CaAg$_{2}$Si$_{2}$ [I4/mmm] was studied in TM, where its calculated band gap E$_{g}$ equals 0.00 eV.

Within SCAN, LaCuGa$_{2}$Al [Imm2] is found to have a density of states within about 0.2 eV of the Fermi energy of 0.256 states/eV per atom.

Ca2Sb2O7 [C2/m] was studied in DFT-HSE06, where its lowest ω$_{opt}$(Γ) (< 0 if imaginary) equals 90.97 cm⁻¹.

Ba$_{2}$SeS$_{2}$ [C2/m] was studied in DFT-PBEsol, where its shear sound speed (polycrystalline) equals 1.978 km s⁻¹ and its Debye characteristic temperature from elastic data equals 212.4 K.

Within WC, CsBrF2 [Pnnm] (at 2 GPa) is found to have a calculated band gap E$_{g}$ of 3.50 eV.

Within PET-OMAD-S+D3(BJ) (machine-learned potential), BeHg$_{2}$Zn$_{2}$Se$_{5}$ [I$\bar{4}$m2] (uniaxial [100] strain of +2.4%) is found to have a strain energy of 2.519 meV per atom and a σ (uniaxial, tension positive) of 1.495 GPa.

trigonal barium disilicide (biaxially strained by -0.75% in the (11$\bar{2}$0) plane) was studied in DFT-r2SCAN, where its electrical resistivity at 300 K equals 30.8 μΩ·cm.

AgBS2 [I-42d] was studied in DFT-PBEsol, where its ε$_{s}$ equals 9.9.